First-principles data

At the N12 level, Ba2MgS2I2 [I4/mmm] shows an E$_{f}$ of -1.69 eV/atom.
According to HSEsol, TaFeGe [P6$_{3}$mc] has a theoretical E$_{g}$ of 0.00 eV.
According to optPBE-vdW, a neutral Nb interstitial in Ba3MgTaNbO9 [P3m1] (30-atom cell, from the pure elements) (remark: doubtful: it includes the strain energy of another functional's geometry) has a defect formation energy of 7.33 eV.
According to r2SCAN meta-GGA, neutral zinc on the magnesium site (Zn$_\text{Mg}$) (site 2 of 2) in Mg$_{3}$ZnO$_{4}$ [C2/c] (32-atom supercell, elemental reference states) has a defect formation energy of 2.87 eV.